Relaxed structures from a DFT study of perovskite SrTiO3 with 1 Sc for Ti and 1 F for O in 4 formula units; lowest arrangement found, stress-free

They can include metastable forms, forms that only their symmetry keeps from distorting, and reference structures, such as a clean host or a free molecule. Many lattices were held, and may come from another functional. Learned potentials proposed many of the starting structures, and made any amorphous part.

A crystal, started in the perovskite structure (1 F, 11 O, 1 Sc, 4 Sr and 3 Ti atoms), relaxed in PBEsol with the lattice free:
20
Lattice="3.8879 3.9448 0.0027 3.893 -3.9499 -0.0061 0.0034 -0.0088 -7.925" pbc="T T T"
Sr 3.892 -3.904 -7.883
O 1.94 1.942 -7.907
O 5.839 1.957 -7.86
Sr 3.885 0.006 -7.828
Ti 5.85 -1.922 -6.009
O 5.965 -0.044 -5.986
Ti 1.938 -1.923 -5.945
O 3.899 -1.863 -5.929
O 1.82 -0.022 -5.897
O 3.878 1.797 -5.947
Sr 3.917 -0.007 -4.093
Sr 3.875 -3.918 -4.038
O 5.852 -1.906 -3.954
O 5.809 1.859 -4.021
O 3.975 -2.316 -1.986
Sc 1.952 -1.883 -1.989
O 2.394 0.078 -2.03
Ti 1.988 1.849 -2.046
O 3.799 2.464 -1.953
F 5.385 -0.002 -1.934
